β-Si₃N₄(0001) (6.0 OH/nm², 6.0 NH/nm²), N atom (in C11H24N3Zr; bonded to 2 C and Zr; N-C 1.45 Å, N-Zr 2.11 Å) of reacted ZrCp(NMe2)3 (turned into C11H24N3Zr (with H from the slab, on O)), areal coverage of 0.67 per square nanometer
functional: HSE06 ΔSCF on r2SCAN+rVV10 geometries
remark: its lab check passed, but had no case like this; the surface is metastable, as it has a lower form; other products may be lower
binding energy Eb of the nitrogen 1s level with respect to the vacuum level of the surface without adsorbates (calibrated to one measured line): 402.61 eV
N 1s chemical shift referenced to the substrate's own N 1s line: -0.29 eV